a 4-layer stack of GaSe in AbbA BccB CbbC BccB stacking, sites lettered from the bottom, anions in capitals
functional: HSE06 on r²SCAN+rVV10 geometries
remark: not checked against measurements
contribution of layer 1 from the bottom to the conduction band minimum: 20 %
contribution of layer 2 from the bottom to the conduction band minimum: 32 %
contribution of layer 3 from the bottom to the conduction band minimum: 30 %
contribution of layer 4 from the bottom to the conduction band minimum: 18 %